First-principles data

formula  symmetry  system  functional  remark  highest phonon wavenumber at q = 0 (without LO–TO splitting) [cm-1]
Al3N2As  P3m1  -  GGA-PBEsol  without LO-TO splitting  719
ordered MgS0.5Te0.5  R3m, rhombohedral  -  GGA-PBEsol  without LO-TO splitting  369
BaCoSiO6  P312, trigonal  -  SevenNet-l3i5 (machine-learned potential)  not the ground state; without LO-TO splitting  599
Rh2CdSn3  Fmmm, orthorhombic  -  PET-MAD-S 1.6 (machine-learned potential)  without LO-TO splitting  208
ordered SrAgP0.5As0.5  P-6m2, hexagonal  under 1 GPa pressure  PET-MAD-S 1.6+D3(BJ) (machine-learned potential)  without LO-TO splitting  228
MnCo2Sn  Fm-3m  +3.38% shear strain between [110] and [001]  HSE12s  doubtful; without LO-TO splitting  222
CsLuO2  P6_3/mmc, hexagonal  -  r2SCAN meta-GGA  without LO-TO splitting  485
MgLaCo2P2  P-3m1, trigonal  -  r2SCAN meta-GGA  without LO-TO splitting  401